Computed values

Formula & Symmetry & Theory & Result \\
\hline
Sc$_2$VTe$_4$ & #8 & r2SCAN+rVV10 & distance to the next valence band of its spin 0.01 eV \\
Ag2V3PoS6 & P-62m & DFT-r2SCAN & distance to the next valence band of its spin 0.07 eV \\
RaGdAgS3 & C2/m & r2SCAN+rVV10 & distance to the next valence band of its spin 0.39 eV \\
BiNiB$_3$O$_7$ & #39 & r2SCAN+U & distance to the next valence band of its spin 0.00 eV \\
Cs2WBr2F4 & I4/mmm & r2SCAN+U+rVV10 & distance to the next valence band of its spin 0.00 eV \\
LaCuO$_3$ & #127 & DFT-r2SCAN & distance to the next valence band of its spin 0.00 eV \\
BaCoIrO6 & P312 & r2SCAN+U & distance to the next valence band of its spin 0.01 eV \\
Li$_2$EuGeO$_4$ & #121 & DFT-r2SCAN & distance to the next valence band of its spin 0.00 eV \\
KHgCoCl$_5$ & #15 & r2SCAN+U+rVV10 & distance to the next valence band of its spin 0.06 eV \\
Ce(HCO2)3 & R3m & r2SCAN+U & distance to the next valence band of its spin 2.05 eV; distance to the valence top of the other spin 2.12 eV \\
Cs$_2$Li$_3$FeO$_4$ & #72 & r2SCAN+U & distance to the next valence band of its spin 0.00 eV \\
FeBO$_3$ (iron(III) borate) & #62 & r2SCAN+U & distance to the next valence band of its spin 0.00 eV \\
PbMnIn2I6 & R3 & r2SCAN+U+rVV10 & distance to the next valence band of its spin 0.01 eV \\
KTl$_2$CuCl$_5$ & #72 & r2SCAN+rVV10 & distance to the next valence band of its spin 0.05 eV \\
CsZnVCl$_6$ & #5 & r2SCAN+U+rVV10 & distance to the next valence band of its spin 0.05 eV \\
La$_2$MnSnO$_6$ & #148 & r2SCAN+U & distance to the next valence band of its spin 0.32 eV \\